{"formula": "Ag1 I1 Te3", "sg": "Pmna", "xc": "r2SCAN+D3", "density [g/cm³]": 5.98, "energy above competing phases [meV/atom]": 2}